Simulation summary

When an O atom (bonded to 4 Ga at 1.90 to 2.01 Å) in amorphous form of Ga₂O₃ (sample 2, generated by quenching, no defect introduced) is calculated with HSE06 on r²SCAN geometries (remark: such values missed their lab check; a learned potential made the glass), the ¹⁷O quadrupole coupling constant (C_Q) is -0.75 MHz.
When polar Pca2₁ Hf₀.₅Zr₀.₅O₂ containing Ga on 6.25% of cation sites together with compensating O-site vacancies on 1.56% of O sites ((001) thin film under -2% epitaxial strain, equal biaxial, one Hf₁₅Zr₁₅Ga₂O₆₃ SQS supercell, single-domain, Cartesian 1 along the longest lattice vector of the polar cell, 3 along +P with fluorite as the zero of polarization) is calculated with r²SCAN+rVV10, the clamped-ion term e33^(0) is 0.62 C/m2, the internal-strain part of the piezoelectric stress constant e33 is -1.09 C/m2 and the clamped-ion C33 is 464 GPa.